DFT results

formula	space group	functional	interlayer distance in the bulk crystal [Å]	shortest distance between atoms in adjacent layers [Å]
Br4 O1 Re1 Tl1	C2/m	r2SCAN+rVV10	6.19	3.67
Sb1 Sn1 Te3	P2_1/m	r2SCAN+rVV10	10.39	3.86
thulium tritelluride (TmTe3)	Cmcm	r2SCAN+rVV10	12.72	4.30
Ba-Zn-Ga compound Ba3ZnGa	Cmcm	r2SCAN+rVV10	11.53	4.72